First-principles data

compound  symmetry  system  functional  remark  result
an O vacancy with added H and F near the interface of amorphous SiO2 on amorphous InGaZnO4 (model 2)  -  3.2 Å into the amorphous InGaZnO4 from interface 1  hybrid DFT (HSE06)  one site in one model  net spin magnetic moment in charge state +2 0.00 μ_B
reaction CuI* + H* → Cu* + HI* on Al-terminated θ-CuAl2(001)  -  -  r2SCAN+rVV10//rev-vdW-DF2  this method puts whole depositions too far uphill; the surface itself rearranges  reaction energy relative to isolated adsorbed species, without coadsorbate interactions 1.66 eV
amorphous oxide with a metal composition of In:Ga:Zn = 5:1:6  -  O atom (bonded to 1 In and 3 Zn at 1.93 to 2.08 Å), quenched sample no. 4, free of defects  HSE06 on r2SCAN geometries  such values missed their lab check; a learned potential made the glass  ¹⁷O quadrupolar coupling constant C_Q -2.87 MHz
Ta  #229  compressed along the [111] axis, cell otherwise free to relax  DFT (r2SCAN)  -  elastic strain energy per atom under a compressive strain of 0.8% 0.7 meV/atom; elastic strain energy per atom under a compressive strain of 2% 4.4 meV/atom; elastic strain energy per atom under a compressive strain of 4% 17.5 meV/atom; elastic strain energy per atom under a compressive strain of 6% 37.4 meV/atom; elastic strain energy per atom under a compressive strain of 8% 67.5 meV/atom